## Ba3Ti2SnO9 in Cmm2
r²SCAN results
a-axis lattice constant: 5.688 Å
b: 17.07 Å
c lattice constant: 4.132 Å

## tavorite CoFLiO4S, Fe atom occupying a Co lattice site (Fe_Co) (site 1 of 2), 1 out of 4
r²SCAN results
a-axis lattice constant: 5.176 Å
b: 5.409 Å
c lattice constant: 7.198 Å
average distance from the dopant site to its 6 nearest neighbors: 2.090 Å
ΔV_atom/V_atom: 0.660 %